Simulation summary

Within DFT (PBEsol), AgCu2Al (F-43m) (on the lattice of AgCu2Sn) is found to have an electronic DOS in a window of about ±0.2 eV centered on the Fermi energy of 0.291 states/eV per atom and an avg. Fermi velocity vF of 11.97 10⁵ m/s. Within PW91, PrN2 (Fm-3m) (pressurized to 6 GPa) is found to have an electronic DOS in a window of about ±0.2 eV centered on the Fermi energy of 1.645 states/eV per atom and an avg. Fermi velocity vF of 2.449 10⁵ m/s. AuCu2 (P-3m1) (-3% axial strain along [0001] at fixed cross-section) was studied in revPBE, where its electronic DOS in a window of about ±0.2 eV centered on the Fermi energy equals 0.287 states/eV per atom, its avg. Fermi velocity vF equals 10.94 10⁵ m/s and its tension-positive uniaxial stress equals -6.482 GPa. FePt3Si4 (R3) was studied in DFT (PBEsol), where its electronic DOS in a window of about ±0.2 eV centered on the Fermi energy equals 0.441 states/eV per atom. TaPtSe4 (P2/m) was studied in r²SCAN+rVV10, where its electronic DOS in a window of about ±0.2 eV centered on the Fermi energy equals 0.509 states/eV per atom. Within revPBE+D3(BJ), Li3Ge (Fm-3m) is found to have an electronic DOS in a window of about ±0.2 eV centered on the Fermi energy of 0.296 states/eV per atom, an avg. Fermi velocity vF of 8.114 10⁵ m/s, an isotropic shear modulus μ (Hill approximation) of 31.69 GPa, a Young's modulus E in the Hill approximation of 75.69 GPa, a C11 of 58.82 GPa and a C12 of 32.49 GPa. Within DFT (PBE), Ga3Sb2As (P3m1) (biaxial ε∥ = -0.75%, (0001) plane) is found to have an electronic DOS in a window of about ±0.2 eV centered on the Fermi energy of 0.028 states/eV per atom. ordered Cd0.5Zn0.5O (P4/mmm) was studied in PBE+D3(BJ), where its electronic DOS in a window of about ±0.2 eV centered on the Fermi energy equals 0.082 states/eV per atom. hcp Y (P63/mmc) (biaxial ε∥ = -1.2%, (0001) plane) was studied in DFT (PBEsol), where its electronic DOS in a window of about ±0.2 eV centered on the Fermi energy equals 1.971 states/eV per atom, its energy relative to the unstrained structure equals 2.278 meV per atom and its average in-plane normal stress (+ tensile, − compressive) equals -1.000 GPa. Within revPBE, BiTaSe4 (Cmmm) is found to have an electronic DOS in a window of about ±0.2 eV centered on the Fermi energy of 0.218 states/eV per atom. Within r2SCAN meta-GGA, WN (P63/mmc) (biaxial ε∥ = -1.5%, (0001) plane) is found to have an electronic DOS in a window of about ±0.2 eV centered on the Fermi energy of 0.284 states/eV per atom, an energy relative to the unstrained structure of 12.46 meV per atom and an average in-plane normal stress (+ tensile, − compressive) of -13.65 GPa. 1T-IrTe2 (biaxial ε∥ = +1.5%, (11-20) plane) was studied in LDA (VWN), where its electronic DOS in a window of about ±0.2 eV centered on the Fermi energy equals 0.588 states/eV per atom and its avg. Fermi velocity vF equals 5.458 10⁵ m/s. Ti3S5Se (P3m1) was studied in PBE+D3(BJ), where its electronic DOS in a window of about ±0.2 eV centered on the Fermi energy equals 0.206 states/eV per atom, its isotropic shear modulus μ (Hill approximation) equals 34.09 GPa, its Young's modulus E in the Hill approximation equals 81.58 GPa, its C11 equals 140.1 GPa, its C12 equals 27.84 GPa and its C13 equals 13.18 GPa. Ge5C3 (P3m1) was studied in DFT (PBEsol), where its electronic DOS in a window of about ±0.2 eV centered on the Fermi energy equals 0.300 states/eV per atom. Within DFT (PBEsol), Cu is found to have an electronic DOS in a window of about ±0.2 eV centered on the Fermi energy of 0.296 states/eV per atom, an avg. Fermi velocity vF of 10.98 10⁵ m/s, an isotropic shear modulus μ (Hill approximation) of 58.59 GPa, a Young's modulus E in the Hill approximation of 157.1 GPa, a C12 of 144.4 GPa and a C44 of 91.67 GPa. Experimentally, it has a shear modulus of 44 GPa (approximate value), a Young's modulus of 120 GPa (fcc), a C12 of 122.1 GPa (single crystal, 298 K) and a C44 of 75.4 GPa (single crystal, 298 K, adiabatic). GeGaInTe4 (I-4m2) was studied in DFT (PBEsol), where its electronic DOS in a window of about ±0.2 eV centered on the Fermi energy equals 0.520 states/eV per atom. Ag2NiSn (P4/nmm) (biaxial ε∥ = -4.5%, (001) plane) was studied in DFT-LDA, where its electronic DOS in a window of about ±0.2 eV centered on the Fermi energy equals 0.521 states/eV per atom. Within DFT-LDA, Si5C3Ge2 (R3m) is found to have an electronic DOS in a window of about ±0.2 eV centered on the Fermi energy of 0.180 states/eV per atom. Within PW91, orthorhombic PtSi is found to have an electronic DOS in a window of about ±0.2 eV centered on the Fermi energy of 0.234 states/eV per atom. Within DFT (PBEsol), a 2D slab of ZrSnSe4 (uniaxial strain of +1.2% in the sheet plane, transverse to the shortest primitive vector) is found to have an electronic DOS in a window of about ±0.2 eV centered on the Fermi energy of 0.209 states/eV per atom. Within PBE+D3(BJ), MoPtS4 (P-6m2) (uniaxial strain ε = +0.8% along [11-20]) is found to have an electronic DOS in a window of about ±0.2 eV centered on the Fermi energy of 0.536 states/eV per atom, an energy relative to the unstrained structure of 0.306 meV per atom and a tension-positive uniaxial stress of 0.861 GPa. Within PBEsol+SOC, a 2D slab of MoTaS2Te2 is found to have an electronic DOS in a window of about ±0.2 eV centered on the Fermi energy of 0.591 states/eV per atom. Within revTPSS, β-SrSi2 (I41/amd) (-0.75% biaxial strain in the (001) plane) is found to have an electronic DOS in a window of about ±0.2 eV centered on the Fermi energy of 0.265 states/eV per atom. In2O (Pn-3m) was studied in PBE+SOC, where its electronic DOS in a window of about ±0.2 eV centered on the Fermi energy equals 0.510 states/eV per atom.